## SrLaRu2O6 (space group Pmn2_1)
r2SCAN results
log moment slope with log volume: 0.06
hydrostatic bulk modulus: 192 GPa